Relaxed structures from a DFT study of these cases:
- an N vacancy with added H near the interface of h-BN on monolayer MoS2
- an N vacancy near the interface of h-BN on monolayer MoS2

They can include metastable forms and reference structures, such as a clean host or a free molecule. Learned potentials proposed many of the starting structures, and made any amorphous part.

A periodic cell (B126HMo26N126S52, charge -1), relaxed in HSE06+D3(BJ):
331
Lattice="11.4384 0 0 0 19.8119 0 0 0 16.3476" pbc="T T T"
S 1.692 0.132 1.548
S 10.051 0.898 1.544
S 6.967 1.662 1.546
S 3.888 2.42 1.547
S 0.81 3.181 1.548
S 6.091 4.705 1.549
S 3.009 5.462 1.546
S 11.364 6.226 1.548
S 8.29 6.988 1.545
S 5.215 7.748 1.545
S 2.129 8.511 1.543
S 10.484 9.274 1.546
S 7.413 10.035 1.546
S 4.333 10.801 1.545
S 1.248 11.565 1.547
S 9.607 12.322 1.547
S 6.529 13.083 1.548
S 8.726 15.366 1.546
S 10.932 17.654 1.547
S 7.846 18.418 1.542
S 4.764 19.182 1.548
S 9.169 3.947 1.551
S 3.449 13.849 1.554
S 0.37 14.608 1.552
S 5.643 16.13 1.551
S 2.569 16.893 1.555
Mo 8.288 0.386 3.074
Mo 5.208 1.149 3.079
Mo 2.13 1.911 3.08
Mo 10.489 2.673 3.082
Mo 7.409 3.435 3.083
Mo 4.329 4.197 3.081
Mo 1.25 4.958 3.081
Mo 9.607 5.722 3.086
Mo 6.532 6.482 3.083
Mo 3.45 7.243 3.076
Mo 0.37 8.005 3.078
Mo 8.729 8.765 3.082
Mo 5.65 9.528 3.078
Mo 2.57 10.291 3.075
Mo 10.927 11.052 3.079
Mo 7.849 11.813 3.081
Mo 4.77 12.575 3.082
Mo 1.688 13.338 3.085
Mo 10.046 14.099 3.082
Mo 6.968 14.861 3.081
Mo 3.888 15.624 3.089
Mo 0.808 16.387 3.086
Mo 9.167 17.148 3.075
Mo 6.088 17.912 3.078
Mo 3.008 18.675 3.084
Mo 11.368 19.436 3.078
S 1.687 0.135 4.613
S 10.046 0.892 4.61
S 6.969 1.653 4.611
S 3.889 2.418 4.613
S 0.811 3.179 4.614
S 9.169 3.94 4.617
S 6.087 4.704 4.616
S 3.01 5.468 4.612
S 11.372 6.23 4.615
S 8.289 6.992 4.619
S 5.207 7.753 4.612
S 2.132 8.514 4.609
S 10.491 9.276 4.613
S 7.408 10.037 4.613
S 4.329 10.795 4.611
S 1.249 11.555 4.612
S 9.607 12.321 4.613
S 6.531 13.082 4.614
S 3.45 13.842 4.619
S 0.364 14.607 4.617
S 8.727 15.372 4.612
S 5.653 16.135 4.615
S 2.567 16.898 4.62
S 10.922 17.66 4.612
S 7.849 18.421 4.608
S 4.771 19.184 4.613
B 4.464 0.108 7.895
N 8.277 0.109 7.864
B 2.013 0.58 7.89
N 5.826 0.58 7.88
N 3.375 1.051 7.88
B 11 1.053 7.886
N 0.923 1.524 7.879
B 8.55 1.526 7.9
B 6.1 1.996 7.902
N 9.911 1.996 7.905
B 3.648 2.468 7.879
N 7.461 2.468 7.925
B 1.195 2.941 7.888
N 5.01 2.939 7.898
N 2.558 3.411 7.873
B 10.183 3.413 7.945
N 0.106 3.883 7.922
B 5.284 4.355 7.929
B 2.831 4.827 7.887
B 0.378 5.299 7.932
N 4.194 5.297 7.902
N 1.741 5.769 7.892
B 4.467 6.712 7.91
B 2.013 7.184 7.885
N 5.827 7.183 7.944
N 3.376 7.655 7.872
B 10.999 7.655 7.939
N 0.923 8.127 7.888
B 6.1 8.597 7.926
N 9.911 8.598 7.941
B 3.649 9.07 7.873
N 7.46 9.07 7.934
B 1.196 9.542 7.878
N 5.01 9.542 7.883
N 2.558 10.015 7.864
B 10.183 10.011 7.904
N 0.107 10.486 7.882
B 7.732 10.483 7.9
B 5.282 10.957 7.89
N 9.094 10.957 7.885
B 2.831 11.429 7.898
N 6.643 11.429 7.884
B 0.38 11.9 7.9
N 4.192 11.902 7.905
N 1.742 12.374 7.921
B 9.367 12.371 7.881
B 6.915 12.844 7.89
N 10.729 12.845 7.897
B 4.464 13.316 7.939
N 8.277 13.316 7.876
N 5.825 13.789 7.921
B 11.002 14.259 7.922
B 8.549 14.731 7.886
B 6.097 15.203 7.925
N 9.912 15.202 7.9
N 7.459 15.675 7.891
B 10.184 16.617 7.901
N 0.107 17.088 7.933
B 7.732 17.089 7.88
B 5.28 17.561 7.928
N 9.094 17.561 7.868
N 6.642 18.033 7.884
B 0.379 18.504 7.912
N 4.191 18.504 7.931
N 1.741 18.975 7.922
B 9.367 18.977 7.868
B 6.915 19.449 7.875
N 10.729 19.448 7.877
B 7.734 3.884 7.973
N 9.095 4.354 7.989
N 6.644 4.825 7.976
B 9.365 5.771 8.003
B 6.918 6.241 7.989
N 10.728 6.241 7.968
N 8.277 6.712 7.999
B 8.549 8.124 7.972
B 2.014 13.787 7.962
N 3.375 14.26 7.981
N 0.925 14.731 7.967
B 3.647 15.674 7.985
B 1.196 16.145 7.971
N 5.008 16.146 7.959
N 2.557 16.617 7.991
B 2.829 18.032 7.952
N 4.468 0.109 11.232
B 8.28 0.113 11.213
N 2.017 0.579 11.233
B 5.83 0.585 11.225
B 3.378 1.054 11.232
N 11.004 1.05 11.218
B 0.927 1.524 11.226
N 8.552 1.524 11.221
N 6.1 1.996 11.229
B 9.914 1.998 11.219
N 3.649 2.465 11.227
B 7.464 2.476 11.239
N 1.2 2.936 11.224
B 5.011 2.942 11.226
B 2.559 3.411 11.223
N 10.189 3.406 11.222
B 0.109 3.882 11.222
N 5.278 4.351 11.22
N 2.83 4.823 11.214
N 0.384 5.294 11.216
B 4.192 5.298 11.215
B 1.74 5.768 11.213
N 4.459 6.712 11.205
N 2.012 7.184 11.208
B 5.83 7.176 11.248
B 3.374 7.654 11.206
B 0.918 8.125 11.224
N 3.648 9.072 11.209
N 1.197 9.545 11.211
B 5.015 9.538 11.228
B 2.559 10.012 11.213
N 10.187 10.022 11.214
B 0.108 10.487 11.216
N 7.735 10.494 11.218
N 5.284 10.96 11.225
B 9.096 10.96 11.222
N 2.833 11.431 11.222
B 6.646 11.43 11.225
N 0.383 11.906 11.225
B 4.196 11.9 11.229
B 1.744 12.373 11.232
N 9.37 12.379 11.228
N 6.918 12.849 11.231
B 10.731 12.847 11.231
N 4.468 13.318 11.242
B 8.28 13.319 11.23
N 2.017 13.791 11.248
B 5.829 13.79 11.238
B 3.379 14.261 11.249
N 11.004 14.264 11.24
B 0.928 14.733 11.247
N 8.553 14.736 11.23
N 6.102 15.206 11.239
B 9.915 15.206 11.232
B 7.463 15.678 11.228
B 5.013 16.149 11.244
N 10.187 16.621 11.226
B 0.11 17.092 11.236
N 7.736 17.093 11.217
N 5.285 17.564 11.236
B 9.098 17.565 11.216
N 2.834 18.035 11.248
B 6.647 18.037 11.222
N 0.383 18.506 11.231
B 4.196 18.508 11.239
B 1.744 18.978 11.238
N 9.37 18.978 11.209
N 6.919 19.45 11.215
B 10.732 19.451 11.218
N 7.734 3.882 11.266
B 9.101 4.363 11.259
B 6.642 4.837 11.258
N 9.381 5.757 11.293
N 6.898 6.236 11.29
B 10.722 6.235 11.253
N 11.001 7.657 11.253
N 8.554 8.148 11.292
N 6.099 8.601 11.251
B 9.902 8.601 11.252
B 7.471 9.069 11.253
N 3.651 15.677 11.256
N 1.2 16.149 11.251
B 2.562 16.62 11.252
B 8.278 6.713 11.598
H 8.278 6.711 12.962
B 8.279 6.719 14.322
B 8.276 0.115 14.538
N 9.638 0.584 14.549
N 2.288 8.611 14.539
B 2.558 10.023 14.544
B 9.093 17.569 14.54
N 10.454 18.04 14.549
N 8.004 18.51 14.517
N 0.649 0.115 14.604
B 5.826 0.586 14.59
B 3.374 1.06 14.643
N 7.187 1.054 14.568
B 0.922 1.533 14.629
N 4.736 1.527 14.635
B 9.909 2.002 14.603
B 7.46 2.472 14.621
N 11.272 2.473 14.627
N 8.822 2.937 14.636
B 0.103 3.895 14.637
N 1.471 4.363 14.642
B 9.086 4.363 14.644
B 6.654 4.832 14.645
N 10.458 4.833 14.637
B 4.2 5.31 14.62
N 8.003 5.286 14.636
B 1.746 5.78 14.615
N 5.555 5.778 14.62
N 3.107 6.251 14.591
B 10.728 6.258 14.63
N 0.661 6.723 14.618
B 5.833 7.201 14.611
N 9.659 7.199 14.622
B 3.377 7.667 14.566
N 7.174 7.678 14.618
B 0.928 8.137 14.582
N 4.733 8.142 14.587
B 9.916 8.598 14.626
B 7.455 9.072 14.635
N 11.281 9.083 14.608
B 5.008 9.552 14.588
N 8.823 9.552 14.636
N 6.366 10.029 14.637
B 0.109 10.492 14.599
N 3.918 10.498 14.555
N 1.47 10.968 14.563
B 9.093 10.958 14.645
B 6.641 11.437 14.643
N 10.457 11.438 14.632
B 4.19 11.909 14.593
B 1.74 12.38 14.596
N 5.551 12.384 14.627
B 10.727 12.85 14.634
N 3.101 12.854 14.603
N 0.65 13.325 14.625
B 8.276 13.322 14.647
B 5.825 13.796 14.634
N 9.638 13.797 14.641
B 3.374 14.267 14.633
N 7.187 14.269 14.634
B 0.922 14.739 14.633
N 4.736 14.741 14.635
N 2.284 15.212 14.644
B 9.91 15.21 14.609
B 7.46 15.682 14.594
N 11.271 15.684 14.614
B 5.009 16.154 14.618
N 8.821 16.155 14.571
B 2.556 16.627 14.639
N 6.371 16.625 14.58
B 0.104 17.098 14.596
N 3.919 17.097 14.629
N 1.466 17.57 14.622
B 6.643 18.04 14.553
B 4.192 18.513 14.615
B 1.739 18.985 14.622
N 5.553 18.982 14.576
N 3.102 19.455 14.634
B 10.726 19.456 14.562
N 2.285 2.002 14.657
B 5.011 2.946 14.651
B 2.559 3.422 14.651
N 6.369 3.41 14.66
N 3.921 3.89 14.653
N 8.004 11.91 14.662

A periodic cell (B126Mo26N126S52), relaxed in r2SCAN+rVV10:
330
Lattice="11.4384 0 0 0 19.8119 0 0 0 16.3476" pbc="T T T"
S 1.643 0.414 1.526
S 10 1.18 1.527
S 6.918 1.941 1.529
S 3.838 2.697 1.526
S 0.757 3.459 1.529
S 9.118 4.224 1.536
S 6.042 4.982 1.529
S 2.957 5.743 1.521
S 11.313 6.508 1.528
S 8.242 7.27 1.53
S 5.164 8.033 1.521
S 2.077 8.799 1.52
S 10.436 9.559 1.526
S 7.362 10.32 1.526
S 4.281 11.086 1.527
S 1.199 11.847 1.529
S 9.558 12.603 1.526
S 6.476 13.365 1.529
S 3.399 14.13 1.536
S 0.323 14.888 1.529
S 8.677 15.649 1.521
S 5.594 16.414 1.528
S 2.522 17.176 1.53
S 10.883 17.939 1.521
S 7.796 18.705 1.521
S 4.717 19.465 1.526
Mo 8.239 0.667 3.081
Mo 5.158 1.429 3.083
Mo 2.08 2.191 3.083
Mo 10.439 2.953 3.088
Mo 7.358 3.715 3.089
Mo 4.278 4.477 3.08
Mo 1.2 5.239 3.082
Mo 9.559 6.002 3.089
Mo 6.479 6.763 3.082
Mo 3.399 7.525 3.073
Mo 0.32 8.288 3.079
Mo 8.679 9.05 3.084
Mo 5.6 9.811 3.079
Mo 2.519 10.573 3.08
Mo 10.878 11.335 3.083
Mo 7.799 12.097 3.083
Mo 4.72 12.859 3.088
Mo 1.639 13.621 3.089
Mo 9.998 14.383 3.08
Mo 6.919 15.145 3.082
Mo 3.839 15.908 3.089
Mo 0.759 16.669 3.082
Mo 9.118 17.431 3.073
Mo 6.039 18.194 3.079
Mo 2.96 18.956 3.084
Mo 11.319 19.717 3.079
S 1.639 0.413 4.637
S 9.999 1.169 4.638
S 6.917 1.933 4.64
S 3.839 2.7 4.638
S 0.764 3.461 4.641
S 9.119 4.223 4.646
S 6.034 4.987 4.64
S 2.961 5.751 4.633
S 11.323 6.513 4.639
S 8.236 7.275 4.641
S 5.155 8.034 4.633
S 2.082 8.793 4.632
S 10.44 9.557 4.637
S 7.358 10.319 4.637
S 4.279 11.076 4.638
S 1.198 11.839 4.64
S 9.558 12.606 4.638
S 6.483 13.367 4.641
S 3.4 14.129 4.646
S 0.315 14.893 4.64
S 8.68 15.656 4.633
S 5.604 16.419 4.639
S 2.517 17.181 4.641
S 10.875 17.939 4.633
S 7.801 18.699 4.632
S 4.72 19.463 4.638
N 8.294 0.026 7.947
N 3.391 0.968 7.943
B 2.846 4.741 7.947
N 4.209 5.212 7.944
B 4.481 6.628 7.934
B 2.029 7.1 7.931
N 3.391 7.571 7.91
N 0.939 8.043 7.94
B 6.115 8.514 7.948
B 3.663 8.987 7.928
B 1.212 9.459 7.944
N 5.025 9.459 7.938
N 2.574 9.931 7.947
N 9.11 10.873 7.943
B 8.565 14.647 7.948
N 9.928 15.118 7.944
B 10.2 16.534 7.934
B 7.748 17.006 7.932
N 9.11 17.477 7.91
N 6.658 17.949 7.941
B 0.395 18.421 7.949
B 9.383 18.893 7.929
B 6.931 19.365 7.944
N 10.745 19.365 7.938
B 4.48 0.024 7.952
B 2.029 0.496 7.951
N 5.843 0.496 7.954
B 11.016 0.969 7.972
N 0.939 1.44 7.966
B 8.566 1.44 7.997
B 6.116 1.911 7.981
N 9.927 1.912 8.014
B 3.664 2.383 7.951
N 7.477 2.383 8.021
B 1.211 2.855 7.979
N 5.026 2.854 7.97
N 2.573 3.326 7.954
B 10.199 3.327 8.042
N 0.122 3.799 8.021
B 7.749 3.798 8.046
B 5.299 4.269 7.979
N 6.66 4.741 8.024
B 0.394 5.213 8.001
N 1.756 5.684 7.952
B 9.382 5.684 8.048
B 6.932 6.155 8.006
N 10.743 6.156 8.022
N 8.293 6.627 8.029
N 5.843 7.099 7.956
B 11.016 7.571 7.978
B 8.565 8.042 7.986
N 9.927 8.514 7.972
N 7.476 8.986 7.958
B 10.2 9.93 7.952
N 0.123 10.402 7.954
B 7.748 10.402 7.95
B 5.297 10.875 7.972
B 2.847 11.346 7.996
N 6.659 11.346 7.966
B 0.396 11.817 7.981
N 4.208 11.818 8.014
N 1.758 12.289 8.021
B 9.383 12.289 7.95
B 6.931 12.761 7.979
N 10.745 12.76 7.97
B 4.48 13.233 8.042
N 8.293 13.232 7.954
B 2.03 13.704 8.046
N 5.841 13.704 8.021
B 11.018 14.175 7.979
N 0.941 14.647 8.024
B 6.113 15.119 8.001
B 3.663 15.59 8.048
N 7.475 15.591 7.953
B 1.213 16.061 8.007
N 5.024 16.062 8.022
N 2.574 16.533 8.029
N 0.124 17.005 7.957
B 5.297 17.477 7.979
B 2.846 17.948 7.986
N 4.207 18.42 7.973
N 1.757 18.892 7.958
N 9.11 4.27 8.072
N 3.391 14.176 8.072
N 4.48 0.024 11.249
B 8.293 0.024 11.227
N 2.029 0.496 11.249
B 5.842 0.496 11.243
B 3.391 0.968 11.25
N 11.017 0.967 11.243
B 0.94 1.439 11.249
N 8.565 1.439 11.248
N 3.663 2.383 11.25
B 5.025 2.855 11.25
B 2.574 3.326 11.245
N 5.297 4.27 11.247
N 2.846 4.741 11.231
B 4.208 5.213 11.229
B 1.757 5.685 11.23
N 4.48 6.628 11.216
N 2.029 7.1 11.215
B 5.842 7.1 11.231
B 3.391 7.572 11.211
N 11.017 7.572 11.245
B 0.94 8.043 11.227
N 6.115 8.515 11.23
B 9.927 8.515 11.249
N 3.663 8.987 11.213
B 7.476 8.987 11.244
N 1.212 9.459 11.228
B 5.025 9.458 11.226
B 2.574 9.93 11.227
N 10.2 9.93 11.248
B 0.123 10.402 11.242
N 7.749 10.402 11.249
N 5.298 10.873 11.243
B 9.11 10.874 11.25
N 2.846 11.345 11.248
B 6.659 11.345 11.248
N 9.382 12.289 11.25
B 10.744 12.761 11.25
B 8.293 13.232 11.245
N 11.016 14.176 11.247
N 8.565 14.647 11.231
B 9.927 15.119 11.229
B 7.476 15.591 11.23
N 10.2 16.534 11.217
B 0.123 17.006 11.231
N 7.749 17.006 11.215
N 5.298 17.478 11.245
B 9.11 17.478 11.211
B 6.659 17.949 11.227
N 0.395 18.421 11.231
B 4.208 18.421 11.25
B 1.757 18.893 11.245
N 9.383 18.893 11.214
N 6.931 19.365 11.228
B 10.744 19.364 11.227
N 6.114 1.911 11.253
B 9.927 1.911 11.253
B 7.476 2.383 11.257
N 1.212 2.854 11.254
N 10.2 3.326 11.27
B 0.123 3.798 11.258
N 7.748 3.798 11.271
B 9.11 4.27 11.271
B 6.659 4.742 11.256
N 0.395 5.213 11.251
N 9.383 5.685 11.271
N 6.931 6.157 11.253
B 10.745 6.157 11.255
B 8.293 6.628 11.259
N 8.566 8.043 11.255
N 0.395 11.817 11.253
B 4.208 11.817 11.253
B 1.757 12.289 11.257
N 6.931 12.76 11.254
N 4.48 13.232 11.269
N 2.029 13.704 11.271
B 5.842 13.704 11.258
B 3.391 14.176 11.271
B 0.94 14.647 11.256
N 6.115 15.119 11.251
N 3.663 15.591 11.271
N 1.212 16.063 11.253
B 5.025 16.063 11.255
B 2.574 16.534 11.26
N 2.846 17.95 11.255
N 0.667 0.024 14.539
B 8.293 0.023 14.491
N 9.655 0.495 14.497
N 7.205 0.966 14.529
B 9.927 1.91 14.544
N 3.937 3.799 14.545
N 1.486 4.27 14.538
B 4.208 5.214 14.502
B 1.758 5.685 14.498
N 5.57 5.686 14.507
N 3.12 6.157 14.461
B 10.746 6.157 14.547
N 0.669 6.628 14.501
B 5.842 7.101 14.498
B 3.392 7.572 14.451
N 7.203 7.572 14.536
B 0.941 8.043 14.494
N 4.753 8.043 14.458
N 2.302 8.514 14.454
N 11.291 8.986 14.535
B 5.025 9.458 14.495
B 2.574 9.929 14.49
N 6.386 9.93 14.539
N 3.936 10.401 14.497
N 1.485 10.872 14.529
B 4.208 11.816 14.544
N 9.656 13.705 14.545
N 7.205 14.176 14.538
B 9.928 15.12 14.502
B 7.478 15.591 14.498
N 11.289 15.592 14.507
B 5.027 16.062 14.547
N 8.839 16.063 14.461
N 6.388 16.534 14.501
B 0.123 17.007 14.498
N 1.484 17.478 14.536
B 9.111 17.478 14.451
B 6.661 17.949 14.494
N 10.472 17.95 14.458
N 8.022 18.421 14.454
N 5.571 18.892 14.535
B 10.744 19.364 14.495
B 5.843 0.495 14.551
B 3.392 0.968 14.588
B 0.94 1.439 14.566
N 4.754 1.439 14.584
N 2.302 1.911 14.586
B 7.476 2.382 14.557
N 11.289 2.382 14.563
B 5.026 2.855 14.568
N 8.838 2.854 14.564
B 2.575 3.327 14.559
N 6.387 3.327 14.565
B 0.124 3.798 14.56
B 9.111 4.269 14.574
B 6.659 4.742 14.551
N 10.473 4.741 14.567
N 8.021 5.214 14.569
B 8.293 6.629 14.561
N 9.656 7.1 14.563
B 9.929 8.515 14.563
B 7.476 8.987 14.555
N 8.838 9.458 14.583
B 0.124 10.401 14.551
B 9.111 10.873 14.588
B 6.659 11.345 14.565
N 10.473 11.345 14.584
N 8.021 11.817 14.586
B 1.757 12.288 14.557
N 5.57 12.288 14.562
N 3.119 12.76 14.564
B 10.745 12.761 14.568
N 0.668 13.233 14.565
B 8.294 13.233 14.559
B 5.843 13.704 14.56
B 3.391 14.175 14.574
B 0.94 14.648 14.551
N 4.754 14.647 14.567
N 2.302 15.12 14.569
B 2.574 16.535 14.561
N 3.937 17.006 14.563
B 4.209 18.421 14.563
B 1.757 18.893 14.555
N 3.119 19.364 14.583
